Simulation summary

Crystal & Symmetry & Case & Theory & Work function [eV] & lab value \\
\hline
intermetallic Ti$_{6}$Rh$_{7}$Al$_{16}$ & Fm$\bar{3}$m, No. 225 & (100)-oriented surface & r²SCAN & 4.15 & - \\
omega-Hf & - & (21$\bar{3}$0)-oriented surface & r²SCAN & 3.94 & Hf (P63/mmc): work function 3.53 eV (thermionic) \\